Al3 Ge2 Pt1 Y3 (P-62m), neutral Ge$_\text{Al}$, 27 atoms/cell by DFT (r2SCAN) → electronic density of states near the Fermi level (within about 0.4 eV) 0.370 states/eV per atom
Mo1 Pd1 Ti2 (110) surface (Fm-3m), 6.6 Å thick film by r²SCAN+SOC → surface energy σ 2.38 J/m2
Al1 Ga4 Ir1 (I4/mcm) by DFT (r2SCAN) → computed band gap 0.00 eV
Nb2FeB2 (P4/mbm) by HSE12s → electronic density of states near the Fermi level (within about 0.4 eV) 0.224 states/eV per atom, spin polarization near the Fermi level -3.09 %, max. atomic spin moment m$_s$ 3.321 μ_B
Sb2 Se1 (P-3m1) by r²SCAN+D3(BJ) → computed energy of the lowest unoccupied state relative to the highest occupied state 0.000 eV
P3 Rh4 Sr1 (P4/mmm) by rVV10 → electronic density of states near the Fermi level (within about 0.4 eV) 0.386 states/eV per atom
Co4Cu (I4/m), (110) surface, 11.7 Å film by DFT (r2SCAN) → E$_{vac}$ − E$_F$ 4.31 eV
Ti4C2AsP (P-6m2), neutral Ti interstitial, 32-atom cell, from the pure elements by DFT-LDA (remark: doubtful: it includes the strain energy of another functional's geometry) → formation energy 2.83 eV